Simulation summary

Q: What does DFT-r2SCAN give for Ti3MoRh (space group Cmcm)?
A: The mean atoms-in-molecules (AIM) basin volume for Ti is 11.4 Å^3, the mean atoms-in-molecules (AIM) basin volume for Mo is 21.0 Å^3 and the mean atoms-in-molecules (AIM) basin volume for Rh is 22.2 Å^3.

Task: estimate the DFT-HSE06 result for CaCu2F12 (space group P-4m2).
Answer: calculated smallest direct band-gap energy E_g,dir 2.07 eV and calculated E_g (with SOC) 2.06 eV

Task: estimate the DFT-r2SCAN result for Ba3Pd3Sn (space group Cmcm).
Answer: free-carrier plasma frequency 2.15 eV, root-mean-square Fermi velocity 2.84 ×10⁵ m/s, resistivity–mean free path product (ρλ) 33.8 ×10⁻¹⁶ Ω m², lowest Drude plasma frequency 1.48 eV, maximum plasma energy ħω_p 2.94 eV and resistivity scaling figure of merit ρλ for the best axis 20.8 ×10⁻¹⁶ Ω m²

Q: What does DFT-r2SCAN give for Fe2Al (space group I41/amd)?
A: The volume-normalized absorption cross section of a small nanosphere in water (400–700 nm) is 18 μm²/μm³ and the volume-normalized absorption cross section of a small nanosphere in water (700–1350 nm) is 5.0 μm²/μm³.

Q: What does DFT-r2SCAN give for Sc6RhSb2 (space group P-62m)?
A: The average net Bader charge per Sc atom is 1.33 e, the average net Bader charge per Rh atom is -3.52 e and the average net Bader charge per Sb atom is -2.23 e.

Task: estimate the DFT-r2SCAN result for Ag3Cr3TiS8 (space group Cm).
Answer: atomic volume 19 Å³/atom

Task: estimate the DFT-r2SCAN result for the 119Sn Mössbauer spectrum of Sc6Au5Sn (space group Immm).
Answer: Sn isomer shift δ (vs. CaSnO3 or SnO2) 1.91 mm/s, quadrupole splitting (QS) at the Sn site 0.29 mm/s, principal component of the electric field gradient at the tin site -3.50 ×10²¹ V/m² and EFG asymmetry parameter η at the Sn site 0.04

Q: What does r2SCAN+U give for Sr4Fe3O10 (space group P-1)?
A: The atomic volume is 14 Å³/atom.

Q: What does DFT-r2SCAN give for Hf5Ru6In (space group Immm)?
A: The Hf 5d PDOS at E_F (states/eV/Hf atom) is 0.15, the Ru 4d PDOS at E_F (states/eV/Ru atom) is 0.15, the In 5s PDOS at E_F (states/eV/In atom) is 0.035 and the In 5p PDOS at E_F (states/eV/In atom) is 0.22.

Q: What does DFT-r2SCAN give for BaAg(SO4)2 (space group P-1)?
A: The E above hull is 25 meV atom⁻¹, the crystal binding energy relative to isolated atoms is 4.50 eV per atom and the mass density is 4.44 g/cc.

Q: What does DFT-r2SCAN give for Hf5TaFe4 (space group P4/mmm)?
A: The N(E_F) with SOC is 0.52 per eV per atom and the cohesive energy including spin-orbit coupling is 5.69 eV per atom.

Q: What does r2SCAN+rVV10 give for CsAcHgS3 (space group P21/m)?
A: The 5p-projected electron count per Cs site in the occupied bands is 6.0, the occupied Cs 5p band center relative to the valence band maximum is -7.37 eV, the 5d-projected electron count per Hg site in the occupied bands is 9.9, the occupied Hg 5d band center relative to the valence band maximum is -6.19 eV, the 6d-projected electron count per Ac site in the occupied bands is 1.8 and the 5f-projected electron count per Ac site in the occupied bands is 0.5.

Task: estimate the DFT-HSE06 result for U2(PO4)3 (space group Cc).
Answer: calculated VBM–CBM gap 1.8 eV

Q: What does DFT-r2SCAN give for SrCa(OH)2Br2 (space group P3m1)?
A: The CBM effective mass is 0.37 m_0.

Q: What does DFT-r2SCAN give for TiMnRuSn (space group I-4m2)?
A: The calculated smallest direct band-gap energy E_g,dir is 0.20 eV and the calculated E_g (with SOC) is 0.15 eV.

Q: What does r2SCAN+U+rVV10 give for RbAgCoCl4 (space group P21/m)?
A: The CBM effective mass is 17.00 m_0.